Computed values

| crystal | symmetry | method | mean atomic volume [A^3/atom] |
|---|---|---|---|
| Pt3Ni2O8 | R-3m, rhombohedral | r²SCAN | 12 |